Calculated properties

Q: What does HSE06 on r²SCAN geometries give for a Ga atom (bonded to 3 O and 1 H; to 4 O without the defect; 1.73 Å from the defect) at an O vacancy holding one H (charge +1; as H on metal; the missing O was bonded to 3 Ga; nearest metals Ga at 1.7 Å, Ga at 2.0 Å, Ga at 2.2 Å, Ga at 3.5 Å and Ga at 3.5 Å) in amorphous In-Ga-Zn-O (In:Ga:Zn = 1:3:2) (remark: such values missed their lab check; a learned potential made the glass)?
A: The quadrupole coupling C_Q of ⁷¹Ga is 38.5 MHz.

Task: estimate the scalar-relativistic r²SCAN result for the tin–tantalum neutral-atom pair in isolation (sign convention: + for a positive Ta end, state: lowest found).
Answer: dipole moment (0.9 Å apart) 4.23 D, dipole moment (1 Å apart) 5.82 D, dipole moment (1.1 Å apart) 5.69 D, dipole moment (1.2 Å apart) 3.34 D, dipole moment (1.3 Å apart) 3.18 D and dipole moment (1.4 Å apart) 2.91 D

Task: estimate the r²SCAN with semicore states result for an In atom (bonded to 5 O at 2.04 to 2.23 Å) in amorphous In-Ga-Zn oxide (In:Ga:Zn = 4:2:3) (defect-free, quenched sample 2) (remark: such values missed their lab check, which had only other elements; a learned potential made the glass).
Answer: quadrupole coupling C_Q of ¹¹⁵In 171 MHz

Q: What does RPBE//rev-vdW-DF2 give for SiCl adlayer on the Si-terminated CoSi2 (111) facet (supercell area of 1.12 nm²) (remark: not checked against measurements)?
A: The mean formation energy per adsorbate (0.9 per nm², against SiH4(g), HCl(g) and H2(g)) is -1.19 eV, the mean formation energy per adsorbate (5.4 per nm², against SiH4(g), HCl(g) and H2(g)) is -1.11 eV, the mean formation energy per adsorbate (8.1 per nm², against SiH4(g), HCl(g) and H2(g)) is -1.01 eV and the mean formation energy per adsorbate (9.9 per nm², against SiH4(g), HCl(g) and H2(g)) is -0.46 eV.

Q: What does r2SCAN give for In substituting for Hf in baddeleyite-type HfO2 (charge state -1) (remark: such values missed their lab check)?
A: The initial-state O 1s binding-energy shift from the perfect crystal (one atom 2.4 Å from the defect's centre) is -0.49 eV and the initial-state O 1s binding-energy shift from the perfect crystal (one atom 3.6 Å from the defect's centre) is -0.21 eV.

Q: What does optB88-vdW//rev-vdW-DF2 give for P2 adsorbed on the Al-terminated θ-CuAl2(001) surface (remark: the same calculation in rev-vdW-DF2 missed its lab check; the surface itself rearranges; some starts fell apart, so it may be short-lived)?
A: The formation energy (against PH3(g) and H2(g)) is -1.83 eV.

Task: estimate the HSE06 ΔSCF on r²SCAN geometries result for S on O's site next to interstitial H in α-quartz SiO2 (P3221) (charge -1, atom: Si with 1 H at 1.48 Å, 3 O at 1.64 to 1.66 Å and 1 S at 2.40 Å, 1.5 Å from the defect) (remark: such values missed their lab check; the frozen core may make Si's shifts 10 to 20% too large).
Answer: core-level Si 2p binding-energy shift (relative to the perfect crystal) -2.37 eV

Task: estimate the HSE06 on r²SCAN+rVV10 geometries result for dual cation-doped m-Hf0.5Zr0.5O2 (P21/c) with Gd on 12.5% and Si on 6.25% of cation sites and charge-compensating vacancies on 3.12% of O sites (no applied stress, one SQS realization with cell contents Hf13Zr13Gd4Si2O62) (remark: not checked against measurements; a more distorted form of the stress-free polar phase is lower).
Answer: energy relative to the polar Pca21 phase -27.6 meV per formula unit

Q: What does PBEsol give for Hf0.5Zr0.5O2:Yb (18.8 cat%) in the monoclinic P21/c phase with compensating V_O on 4.69% of sites (no applied stress, one SQS realization with cell contents Hf13Zr13Yb6O61) (remark: not checked against measurements)?
A: The mean optical permittivity is 4.87.

Task: estimate the r²SCAN+rVV10 result for HfO2:Sr (3.12 cat%) in the monoclinic P21/c phase with compensating V_O on 1.56% of sites (epitaxial constraint: polar phase (111), biaxial strain -2%, orientation of lowest energy for this phase, 1 SQS, Hf31SrO63) (remark: not checked against measurements; the monoclinic phase is strongly distorted).
Answer: mean static permittivity (at fixed strain) 22.0, static permittivity normal to the film (at fixed strain, with its long axis at about 55° to the film's normal, its twofold axis at about 55° to the film's normal and the normal within its acute angle) 21.9, mean optical permittivity 4.53, lowest principal static permittivity (at fixed strain) 16.0, middle principal static permittivity (at fixed strain) 21.8 and highest principal static permittivity (at fixed strain) 28.4

Task: estimate the r²SCAN-D4//ωB97X-D3(BJ) result for the gas-phase abstraction reaction of H atoms with Ga(C2H5)3 to give Ga(CH3CH)(C2H5)2 and H2 (remark: the same calculation in ωB97M-V missed its lab check on activation energies).
Answer: activation enthalpy at 298 K (from separated reactants, doublet path) -10.7 kJ/mol

Task: estimate the r²SCAN-D4/SMD//B3LYP-D4 result for In–Sb bond cleavage in InCl2(H2O)-SbH2 (a cluster model of InSb) by HCl in aqueous solution (1 M pre-complexed etchant, +3 explicit H2O, new metal-ligand bond forms first) (remark: this method missed its lab check; includes the metal's uptake of water; the metal may hold too few waters).
Answer: Gibbs energy of the reactant complex relative to the separated reactants (25 °C) 8.7 kJ/mol, Gibbs energy of the first transition state relative to the separated reactants (In-Cl forms, 25 °C) 27.5 kJ/mol, Gibbs energy of the first intermediate relative to the separated reactants (with the bond whole and a new group other than water on the metal, 25 °C) -11.3 kJ/mol, Gibbs energy of the second transition state relative to the separated reactants (2 H transfers, 25 °C) 66.9 kJ/mol, Gibbs energy of the second intermediate relative to the separated reactants (with the bond whole and a new group other than water on the metal, 25 °C) 25.1 kJ/mol and Gibbs energy of the product complex relative to the separated reactants (25 °C) 11.0 kJ/mol

Task: estimate the r²SCAN+rVV10 result for a full inhibitor layer of CF3COOH (bound by CF3COOH → C2OF3* + O* + ½ H2) on bare Mo(110) (1.54 nm² cell, 3.9 molecules per nm²) (remark: the first product reacted further).
Answer: diameter of the widest opening once the most weakly held molecule is removed 2.9 Å, fraction of the surface covered by the molecules' van der Waals spheres 0.93, diameter of the widest opening 1.3 Å and mean height of the molecules' top atoms above the surface 3.8 Å

Q: What does r2SCAN give for an O atom (neighbours Zn at 1.95 Å (which has 4 O), Ga at 1.96 Å (5 O), Zn at 2.05 Å (5 O), In at 2.13 Å (5 O); 2.54 Å from the defect) at interstitial H (charge -1; as H on metal; nearest metals Zn at 1.7 Å, In at 1.8 Å, Ga at 2.9 Å, Zn at 3.0 Å and In at 3.2 Å) in InGaZnO4 in the amorphous phase (remark: not checked against measurements; a learned potential made the glass; usually not the lowest form at this charge; includes a lasting rearrangement of the glass; without the cell's charged background, about 0.2 eV higher per unit of positive charge; with the core hole its sign may differ)?
A: The initial-state O 1s binding-energy shift (relative to its element's mean in the defect-free film) is -0.53 eV and the initial-state O 1s binding-energy shift (relative to the same atom without the defect) is -0.46 eV.

Q: What does r²SCAN with HSE06 band edges give for interstitial Ag in ZrO2 (P42/nmc, #137) (remark: a lower state may be missing; a further charge may be stable)?
A: The highest stable charge is 4 e and the lowest stable charge is -1 e.

Task: estimate the rev-vdW-DF2 result for atomic O adsorbed on Ru/Si-terminated CsCl-type RuSi(110) (remark: this method missed its lab check).
Answer: formation energy (against H2O(g) and H2(g)) -0.23 eV

Task: estimate the HSE06 on r²SCAN geometries result for an O atom (bonded to 2 Ga and 1 Zn; 3.18 Å from the defect) at an O vacancy (charge 0; the missing O was bonded to 2 Ga and 1 Zn; nearest metals Zn at 1.6 Å, Ga at 1.6 Å, Ga at 2.7 Å, Zn at 3.7 Å and Ga at 3.7 Å) in amorphous gallium zinc oxide with an atomic Ga:Zn ratio of 1:1 (remark: such values missed their lab check; a learned potential made the glass).
Answer: quadrupole coupling C_Q of ¹⁷O 5.84 MHz

Task: estimate the ωB97M-V//PBE0-D3(BJ) result for the gas-phase reaction GeH3(SiH3) → GeH2 + SiH4 (remark: not checked against measurements).
Answer: reaction enthalpy at 298 K 154.7 kJ/mol, Gibbs energy of reaction at 298 K and 1 bar 115 kJ/mol, Gibbs energy of reaction at 500 K and 1 bar 88 kJ/mol and Gibbs energy of reaction at 700 K and 1 bar 63 kJ/mol

Task: estimate the transition-state theory on r²SCAN+rVV10 result for the ligand transfer F* + SiCl4 → Cl* + SiFCl3, which hands Cl to a top In atom (originally bonded to 3 O and 3 F) on fluorinated (111) facet of bixbyite In2O3 carrying 3.4 F per square nanometre (1.78 nm² supercell) (remark: this method missed its lab check on barriers).
Answer: log10 of the rate of crossing the barrier in s⁻¹ (from the gas at 1 Torr, per free site, 150 °C) -3.2, log10 of the rate of crossing the barrier in s⁻¹ (from the gas at 1 Torr, per free site, 250 °C) -2.4, log10 of the rate of crossing the barrier in s⁻¹ (from the gas at 1 Torr, per free site, 350 °C) -1.9, log10 of the rate constant of crossing the barrier in s⁻¹ (from the adsorbed state, 150 °C) 2.4, log10 of the rate constant of crossing the barrier in s⁻¹ (from the adsorbed state, 250 °C) 4.2 and log10 of the rate constant of crossing the barrier in s⁻¹ (from the adsorbed state, 350 °C) 5.3

Task: estimate the ωB97X-D3(BJ) result for the vapor-phase conversion of W(CO)5 into W(C2H5)I(CO)5 via CH3CH2I oxidative addition.
Answer: activation entropy at 298 K and 1 bar (from separated reactants, singlet path) -171.9 J/(mol K) and zero-point contribution to the activation enthalpy (from separated reactants, singlet path) -0.4 kJ/mol

Task: estimate the LDA result for a rutile-based superlattice of TiO2 and HfO2 layered parallel to the (101) plane (stress-free stack of alternating 2- and 1-cation-plane slabs, P21/c, ideal rutile coordinate system, evaluated for one domain at 0 K and constant strain) (remark: the same calculation in r2SCAN+rVV10 missed its lab check; the rutile cell can't hold a distortion that may lower it; undoped rutile TiO2 comes out much too soft).
Answer: mean static permittivity 163, static permittivity normal to the layers 81.7, static permittivity along a 150, static permittivity along b 184 and static permittivity along c 153

Q: What does ωB97M-V//ωB97X-D3(BJ) give for the gas-phase dissociation GaPhCl2⁻ → GaPhCl⁻ + Cl (remark: not checked against measurements)?
A: The dissociation energy at 0 K is 3.47 eV.

Q: What does r²SCAN+rVV10 give for the polar Pca2₁ phase of HfO2 with 3.12 cat.% Ba and compensating vacancies on 1.56% of O sites (single-domain (111) epitaxial film at -3% in-plane biaxial strain, single Hf31BaO63 SQS, 1 ∥ long axis, 3 ∥ polarization defined relative to the fluorite phase) (remark: not checked against measurements)?
A: The piezoelectric constant e33 is -2.32 C/m², the piezoelectric constant e31 is -1.21 C/m², the piezoelectric constant e32 is -1.95 C/m², the piezoelectric constant e15 is -0.12 C/m² and the piezoelectric constant e24 is 0.66 C/m².

Task: estimate the CCSD(T)//ωB97X-D3(BJ) result for the gas-phase dissociative electron attachment e⁻ + ZnH(SH) → Zn(SH) + H⁻ (remark: not checked against measurements).
Answer: thermochemical threshold energy at 0 K 2.65 eV